First-principles data

Task: estimate the r2SCAN result for W₂O₃(PO₄)₂ (Pnma).
Answer: hole effective mass along the b axis 3.7 m₀, hole effective mass along the a axis 7.8 m₀ and m_h* (∥ c) 37 m₀